Simulation summary

formula & system & functional & remark & relative permittivity perpendicular to the layers, evaluated between ±1 MV/cm & out-of-plane polarisation induced by a field of 1 MV/cm [μC cm⁻²] & capacitive energy density with an electric field of 1 MV/cm across the layers [J/cm³] \\
\hline
a (101) superlattice of rutile TiO2 and GeO2 & 2 and 2 cation planes in turn, stress-free, space group P21/c, the ideal rutile cell's axes, single domain at 0 K and fixed strain & PBEsol & the same calculation in r2SCAN+rVV10 missed its lab check; undoped rutile TiO2 comes out much too soft & 25.2 & 2.14 & 1.07 \\